| crystal | symmetry | case | method | workfunction [eV] |
|---|---|---|---|---|
| tetragonal BiRu₄Zr₃(001) | P4/mmm, no. 123 | - | r2SCAN+rVV10 | 3.5 |
| MoSi2-type PdZr₂(001) | - | - | r²SCAN | 4.3 |
| orthorhombic SSi₃Ti₂(010) | Cmcm, no. 63 | - | r²SCAN | 5.2 |
| tetragonal LiNa₁₄(123) | I4/m, no. 87 | - | r²SCAN | 2.9 |
| tetragonal Ba₄Ge₃Sr(112) | I4/mcm, no. 140 | - | GGA-PBEsol | 2.0 |
| tetragonal GeMnSr(001) | P4/nmm, no. 129 | - | r²SCAN | 2.0 |
| tetragonal Ni₇Sb₂Ta₃(001) | P-4m2, no. 115 | treated as non-magnetic | r²SCAN | 4.7 |
| hexagonal AgZnZr(10-13) | P6₃/mmc, no. 194 | - | r²SCAN | 4.0 |
| monoclinic NOSr₄(111) | P2/m, no. 10 | - | r²SCAN | 2.3 |
| cubic TiW₃(331) | Fm-3m, no. 225 | - | r²SCAN | 4.4 |
| BiCuOTe | P4/nmm | (101) surface | r²SCAN | 3.6 |
| tetragonal La₅Si₃(001) | I4/mcm, no. 140 | - | r²SCAN | 3.1 |
| orthorhombic NiSc₂Si₆(131) | Cmmm, no. 65 | treated as non-magnetic | r²SCAN | 4.2 |
| TaWC2 | P63/mmc | (10-12) surface | r²SCAN | 4.7 |
| orthorhombic Li₄Mo₄N₁₆Re₃Ta₃(210) | Amm2, no. 38 | - | GGA-PBEsol | 4.1 |
| AgHfTi2S6 | P-31m | (0001) surface | r²SCAN | 4.1 |
| rhombohedral Hg₄Mg₈O₁₁Ti₈(0001) | R-3m, no. 166 | - | r²SCAN | 4.2 |
| orthorhombic BMn₃(021) | Cmcm, no. 63 | - | r²SCAN | 4.0 |
| orthorhombic Al₂Fe₃(051) | Pmmm, no. 47 | - | r²SCAN | 4.7 |
| hexagonal Ga₂GeNi₃(0001) | P6₃/mmc, no. 194 | alternate slab termination, spin-restricted | r²SCAN | 4.6 |
| YNi4Ru | Cmmm | (131) surface | r²SCAN | 4.2 |
| monoclinic As₃CsIr₂Ru(10-1) | P2₁/m, no. 11 | - | r²SCAN | 2.9 |
| tetragonal B₂TaW₂(211) | P4/mbm, no. 127 | - | r²SCAN | 4.3 |
| Zr3AlGe2Si3 | Fdd2 | (310) surface | r²SCAN | 4.0 |